Calculated properties

KPt2S3 (R-3m), electrons
functional: r2SCAN with spin–orbit coupling
S at carrier concentration 1e+18 cm⁻³ and T = 300 K: -527 μV K⁻¹
S at carrier concentration 1e+19 cm⁻³ and T = 300 K: -331 μV K⁻¹
S at carrier concentration 1e+20 cm⁻³ and T = 300 K: -151 μV K⁻¹
S at carrier concentration 1e+21 cm⁻³ and T = 300 K: -42 μV K⁻¹

trigonal Sr<sub>5</sub>Nb<sub>4</sub>O<sub>15</sub> (P-3m1, trigonal), holes
functional: HSE06 with spin–orbit coupling
S at carrier concentration 1e+18 cm⁻³ and T = 300 K: 589 μV K⁻¹
S at carrier concentration 1e+19 cm⁻³ and T = 300 K: 393 μV K⁻¹
S at carrier concentration 1e+20 cm⁻³ and T = 300 K: 216 μV K⁻¹
S at carrier concentration 1e+21 cm⁻³ and T = 300 K: 114 μV K⁻¹

triclinic Sc<sub>2</sub>S<sub>3</sub> (P-1, triclinic), holes
functional: r2SCAN with spin–orbit coupling
S at carrier concentration 1e+18 cm⁻³ and T = 300 K: 502 μV K⁻¹
S at carrier concentration 1e+19 cm⁻³ and T = 300 K: 310 μV K⁻¹
S at carrier concentration 1e+20 cm⁻³ and T = 300 K: 146 μV K⁻¹
S at carrier concentration 1e+21 cm⁻³ and T = 300 K: 43 μV K⁻¹

Ag2BeSnS4 (I-42m), electrons
functional: r2SCAN with spin–orbit coupling
remark: The undoped crystal's own electrons and holes change the coefficient by 10 μV/K or more up to 10¹⁸ per cm³ at 900 K, and the second set's often at heavier doping and lower temperature too. Those values hang on the gap, and on giving electrons and holes the same relaxation time. r2SCAN usually makes a gap too narrow. HSE06 gives these bands a gap of 1.45 eV
S at carrier concentration 1e+18 cm⁻³ and T = 300 K: -300 μV K⁻¹
S at carrier concentration 1e+19 cm⁻³ and T = 300 K: -128 μV K⁻¹
S at carrier concentration 1e+20 cm⁻³ and T = 300 K: -41 μV K⁻¹

tetragonal Cu<sub>2</sub>MgTiSe<sub>4</sub> (I-42m, tetragonal), holes
functional: HSE06 with spin–orbit coupling
S at carrier concentration 1e+18 cm⁻³ and T = 300 K: 667 μV K⁻¹
S at carrier concentration 1e+19 cm⁻³ and T = 300 K: 469 μV K⁻¹
S at carrier concentration 1e+20 cm⁻³ and T = 300 K: 279 μV K⁻¹
S at carrier concentration 1e+21 cm⁻³ and T = 300 K: 122 μV K⁻¹

α-LiAlH<sub>4</sub> (P2<sub>1</sub>/c, monoclinic), conduction-band electrons
functional: r2SCAN with spin–orbit coupling
S at carrier concentration 1e+18 cm⁻³ and T = 300 K: -533 μV K⁻¹
S at carrier concentration 1e+19 cm⁻³ and T = 300 K: -337 μV K⁻¹
S at carrier concentration 1e+20 cm⁻³ and T = 300 K: -167 μV K⁻¹
S at carrier concentration 1e+21 cm⁻³ and T = 300 K: -63 μV K⁻¹

trigonal Bi<sub>2</sub>Ge<sub>2</sub>Se<sub>5</sub> (P-3m1, trigonal), holes
functional: r2SCAN with spin–orbit coupling
remark: The undoped crystal's own electrons and holes change the coefficient by 10 μV/K or more up to 10¹⁹ per cm³ at 600 K and up to 10²⁰ at 900 K, and the second set's often at heavier doping and lower temperature too. Those values hang on the gap, and on giving electrons and holes the same relaxation time. r2SCAN usually makes a gap too narrow. HSE06 gives these bands a gap of 0.39 eV
S at carrier concentration 1e+18 cm⁻³ and T = 300 K: 497 μV K⁻¹
S at carrier concentration 1e+19 cm⁻³ and T = 300 K: 309 μV K⁻¹
S at carrier concentration 1e+20 cm⁻³ and T = 300 K: 149 μV K⁻¹
S at carrier concentration 1e+21 cm⁻³ and T = 300 K: 69 μV K⁻¹

orthorhombic Ag<sub>2</sub>SnSiTe<sub>4</sub> (Fmm2, orthorhombic), conduction-band electrons
functional: HSE06 with spin–orbit coupling
S at carrier concentration 1e+18 cm⁻³ and T = 300 K: -303 μV K⁻¹
S at carrier concentration 1e+19 cm⁻³ and T = 300 K: -128 μV K⁻¹
S at carrier concentration 1e+20 cm⁻³ and T = 300 K: -41 μV K⁻¹